First-principles data

| formula | system | method | remark | relative energy of the final state (zero: separated neutral dangling bond and NH3 gas molecule) [eV] |
|---|---|---|---|---|
| a Si dangling bond (backed by three Si) near the interface of Al2O3 on Si(001) | 0.5 Å into the Si from interface 2, the lower (001) face of Si against Al2O3, total charge 0, reaction: Si• + NH3 → Si-NH2 + H | r²SCAN | one path at one site in one model; the bonds that change differ from those named; the end is hardly a minimum; the products have a lower arrangement; not checked against measurements | 0.53 |